r2SCAN predicts that Cs₂KRhF₆ [Fm3̄m] has an electron density of states mass of 7.1 m_e, an effective density of conduction states at 300 K of 4.8e+20 per cm³, a distance to the next conduction band of 0.05 eV, a hole mass of 38 m_e, a hole density of states mass of 50 m_e and an effective density of valence states at 300 K of 8.9e+21 per cm³. r2SCAN predicts that LiTlNpS₃ [Cmcm] has an electron density of states mass of 4.2 m_e, an effective density of conduction states at 300 K of 2.1e+20 per cm³, a distance to the next conduction band of its spin of 0.09 eV, a hole mass of 2.5 m_e, a hole density of states mass of 2.6 m_e and an effective density of valence states at 300 K of 1e+20 per cm³. r2SCAN predicts that SrReO₄F [C2/m] has an electron density of states mass of 2.6 m_e, an effective density of conduction states at 300 K of 1.1e+20 per cm³, a distance to the next conduction band of 0.10 eV, a hole density of states mass of 26 m_e, an effective density of valence states at 300 K of 3.3e+21 per cm³ and a distance to the next valence band of 0.09 eV. r2SCAN+U+rVV10 predicts that NaTlCoCl4 [P21/m] has an electron density of states mass of 14 m_e, an effective density of conduction states at 300 K of 1.3e+21 per cm³, a distance to the next conduction band of its spin of 0.00 eV, a hole mass of 2.9 m_e, a hole density of states mass of 4.2 m_e and an effective density of valence states at 300 K of 2.1e+20 per cm³. r2SCAN gives KNaCrO₄ [P3m1] an electron density of states mass of 18 m_e, an effective density of conduction states at 300 K of 1.9e+21 per cm³, a distance to the next conduction band of 0.00 eV, a hole mass of 5.6 m_e, a hole density of states mass of 11 m_e and an effective density of valence states at 300 K of 9.5e+20 per cm³. r2SCAN+U predicts that BaCaMoF7 [P21/c] has an electron density of states mass of 16 m_e, an effective density of conduction states at 300 K of 1.6e+21 per cm³, a distance to the next conduction band of its spin of 0.00 eV, a distance to the conduction bottom of the other spin of 0.00 eV, a hole density of states mass of 21 m_e and an effective density of valence states at 300 K of 2.5e+21 per cm³. r2SCAN predicts that MgBeB₁₄ [Imma] has an electron density of states mass of 1.4 m_e, an effective density of conduction states at 300 K of 4e+19 per cm³, a distance to the next conduction band of 1.32 eV, a hole mass of 0.84 m_e, a hole density of states mass of 2.1 m_e and an effective density of valence states at 300 K of 7.6e+19 per cm³. r2SCAN+rVV10 predicts that Ba₄O₃ [P4̄3m] has an electron density of states mass of 2.2 m_e, an effective density of conduction states at 300 K of 8e+19 per cm³, a distance to the next conduction band of 0.62 eV, a hole mass of 0.54 m_e, a hole density of states mass of 1.5 m_e and an effective density of valence states at 300 K of 4.4e+19 per cm³. r2SCAN predicts that RbHgScF6 [P312] has an electron density of states mass of 0.97 m_e, an effective density of conduction states at 300 K of 2.4e+19 per cm³, a distance to the next conduction band of 2.84 eV, a hole mass of 15 m_e, a hole density of states mass of 18 m_e and an effective density of valence states at 300 K of 1.8e+21 per cm³. r2SCAN+rVV10 gives C₁₅H₉F₃O₂ [P2₁] an electron density of states mass of 18 m_e, an effective density of conduction states at 300 K of 1.9e+21 per cm³, a distance to the next conduction band of 0.00 eV, a hole mass of 18 m_e, a hole density of states mass of 16 m_e and an effective density of valence states at 300 K of 1.5e+21 per cm³. r2SCAN+rVV10 predicts that C₁₂H₉CdN₃O₄ [P1̄] has an electron density of states mass of 6.4 m_e, an effective density of conduction states at 300 K of 4e+20 per cm³, a distance to the next conduction band of 0.10 eV, a hole mass of 18 m_e, a hole density of states mass of 13 m_e and an effective density of valence states at 300 K of 1.1e+21 per cm³. r2SCAN predicts that Li5AgCl6 [C2/m] has an electron density of states mass of 0.59 m_e, an effective density of conduction states at 300 K of 1.1e+19 per cm³, a distance to the next conduction band of 1.47 eV, a hole mass of 1.7 m_e, a hole density of states mass of 2.3 m_e and an effective density of valence states at 300 K of 9e+19 per cm³. r2SCAN+U predicts that Mn₃Al₄Cr₂O₁₂ [C2/m] has an electron density of states mass of 2.7 m_e, an effective density of conduction states at 300 K of 1.1e+20 per cm³, a distance to the next conduction band of its spin of 0.01 eV, a hole mass of 22 m_e, a hole density of states mass of 15 m_e and an effective density of valence states at 300 K of 1.5e+21 per cm³. r2SCAN predicts that Li₂SrSe₂ [P3̄m1] has an electron density of states mass of 2.7 m_e, an effective density of conduction states at 300 K of 1.1e+20 per cm³, a distance to the next conduction band of 1.18 eV, a hole mass of 0.93 m_e, a hole density of states mass of 1.8 m_e and an effective density of valence states at 300 K of 5.8e+19 per cm³. r2SCAN+rVV10 gives SiH₃I [P2₁/c] an electron density of states mass of 1.5 m_e, an effective density of conduction states at 300 K of 4.5e+19 per cm³, a distance to the next conduction band of 0.00 eV, a hole mass of 5.5 m_e, a hole density of states mass of 13 m_e and an effective density of valence states at 300 K of 1.2e+21 per cm³. r2SCAN gives silver(I) sulfide (Ag₂S) [Cmcm] an electron density of states mass of 0.52 m_e, an effective density of conduction states at 300 K of 9.3e+18 per cm³, a distance to the next conduction band of 0.12 eV, a hole mass of 0.62 m_e, a hole density of states mass of 3.2 m_e and an effective density of valence states at 300 K of 1.4e+20 per cm³. Measurements on Ag2S (α, acanthite, P21/c) find a hole mass of 1.096 m_e (polycrystal). r2SCAN gives ordered Mg₀.₂₅Cd₀.₅Zn₀.₂₅O [Imma] an electron density of states mass of 0.21 m_e, an effective density of conduction states at 300 K of 2.4e+18 per cm³, a distance to the next conduction band of 3.61 eV, a hole mass of 0.98 m_e, a hole density of states mass of 2.8 m_e and an effective density of valence states at 300 K of 1.2e+20 per cm³. r2SCAN+rVV10 predicts that Cs₂AgBi [Cmcm] has an electron density of states mass of 0.25 m_e, an effective density of conduction states at 300 K of 3.1e+18 per cm³, a distance to the next conduction band of 0.15 eV, a hole mass of 2.7 m_e, a hole density of states mass of 4.1 m_e and an effective density of valence states at 300 K of 2.1e+20 per cm³. r2SCAN+rVV10 predicts that CuGaIBr₃ [P1] has an electron density of states mass of 0.46 m_e, an effective density of conduction states at 300 K of 7.7e+18 per cm³, a distance to the next conduction band of 1.77 eV, a hole mass of 3.8 m_e, a hole density of states mass of 4.8 m_e and an effective density of valence states at 300 K of 2.7e+20 per cm³. r2SCAN+rVV10 gives CsErS₂ [P6₃/mmc] an electron density of states mass of 1.1 m_e, an effective density of conduction states at 300 K of 3e+19 per cm³, a distance to the next conduction band of 0.36 eV, a hole mass of 1.2 m_e, a hole density of states mass of 3.6 m_e and an effective density of valence states at 300 K of 1.7e+20 per cm³. r2SCAN predicts that lead orthophosphate (Pb₃(PO₄)₂) [C2/c] has an electron density of states mass of 0.76 m_e, an effective density of conduction states at 300 K of 1.6e+19 per cm³, a distance to the next conduction band of 0.40 eV, a hole mass of 1.7 m_e, a hole density of states mass of 2.5 m_e and an effective density of valence states at 300 K of 1e+20 per cm³. r2SCAN+rVV10 predicts that C8H4Cu3IN8 [C2/m] has an electron density of states mass of 7.2 m_e, an effective density of conduction states at 300 K of 4.9e+20 per cm³, a distance to the next conduction band of 0.03 eV, a hole mass of 3.1 m_e, a hole density of states mass of 4.3 m_e and an effective density of valence states at 300 K of 2.2e+20 per cm³. r2SCAN predicts that Li2PuF6 [P-31m] has an electron density of states mass of 19 m_e, an effective density of conduction states at 300 K of 2e+21 per cm³, a distance to the next conduction band of its spin of 0.57 eV, a distance to the conduction bottom of the other spin of 0.95 eV, a hole mass of 17 m_e and a hole density of states mass of 9.6 m_e. r2SCAN+U+rVV10 predicts that KZnVCl₆ [C2/c] has an electron density of states mass of 12 m_e, an effective density of conduction states at 300 K of 1e+21 per cm³, a distance to the next conduction band of its spin of 0.00 eV, a hole mass of 15 m_e, a hole density of states mass of 11 m_e and an effective density of valence states at 300 K of 9.5e+20 per cm³.